Q: What does r2SCAN give for Ta in Im-3m, No. 229 (under a constant hydrostatic tension of 2 GPa, in tension along [100], other stresses relaxed, stress and strain counted from the hydrostatic state)?
A: The σ_true at 15% tensile strain is 12.9 GPa, the σ_true at 16.4% tensile strain is 13.3 GPa, the σ_true at 17.5% tensile strain is 13.1 GPa, the σ_true at 18.1% tensile strain is 12.7 GPa, the σ_true at 18.8% tensile strain is 12.3 GPa and the σ_true at 20% tensile strain is 11.6 GPa.

Task: estimate the ωB97M-V//ωB97X-D3(BJ) result for the gas-phase ion-pair formation e⁻ + RuCp(CO)2 → RuCp(CO)⁻ + CO⁺ + e⁻ (remark: not checked against measurements).
Answer: thermochemical onset at 0 K 15.24 eV